CdAlBiTe [R3m] by r2SCAN+rVV10 → magnetic moment 0.00 μB/atom
Ni₂Co(PO₄)₂ [P2₁] by r2SCAN+U → magnetic moment 0.00 μB/atom